Simulation summary

KLaGeS4 [P2_1] / r2SCAN meta-GGA / atomic volume: 27.1 Å3/atom
MgSiTe3 [Fdd2] / r2SCAN+rVV10 / atomic volume: 32.4 Å3/atom